First-principles data

SrPtAs (space group P6̄m2), (112̄0) slab, 8.5 Å film
functional: r2SCAN+SOC
remark: doubtful: it includes the strain energy of another functional's geometry
E_surf: 0.99 J m-2

CuPd₆AuSn₄ (space group P3̄m1), (101̄0) slab, 11.7 Å film
functional: HSE06 hybrid DFT
remark: doubtful: it includes the strain energy of another functional's geometry
E_surf: 1.14 J m-2

NbCoAl (space group I4mm), W substituting for Nb, 1 in 9
functional: HSE06 hybrid DFT
remark: doubtful
substitutional energy: 0.74 eV

SrZrPdTe₃ (space group P2₁/m), (010) slab, 8.2 Å film
functional: HSE06 hybrid DFT
calculated VBM–CBM gap: 1.19 eV

Lu₂ZrO₅, slab cut parallel to the (001) plane, about 11 Å thick (on the ordered crystal's own axes)
functional: vdW-DF2
ionization potential (IP): 4.92 eV

BeCd₄Te₅ (space group Cm), Sb substituting for Te (next to 1 Be), 1 in 15
functional: DFT (PBEsol)
calculated largest E_g near the Fermi energy: 0.797 eV
calculated E_gap (HOMO-LUMO): 0.000 eV

CuPSe (space group Pnma)
functional: MACE-MPA-0 (machine-learned potential)
bulk modulus B: 54 GPa

CaMg₄Au₂ (space group P4₂/mnm), (001) slab, 4.4 Å film
functional: vdW-DF-cx
remark: doubtful
work function φ: 2.96 eV

IrSbTe (space group P2₁3), (001) slab, 12.8 Å film
functional: HSE06 hybrid DFT
electron affinity χ: 4.34 eV

Ag₄CuIn (space group Cm), neutral In vacancy (13-fold site), 36-atom cell, from the pure elements
functional: HSE06 hybrid DFT
remark: doubtful: it includes the strain energy of another functional's geometry
ΔE_f: 0.89 eV

Sr₂Pt₄Ga₃As (space group C222), neutral Ga vacancy (5-fold site), 30-atom cell
functional: r2SCAN meta-GGA
mean radial shift ⟨Δr⟩ of the defect's first neighbours (negative if inward): -0.036 Å
maximum atomic displacement in the host lattice: 0.376 Å

Ru₂CoAl₃ (space group P4/nmm), (100) slab, 6.2 Å film
functional: HISS
remark: doubtful
work function φ: 4.88 eV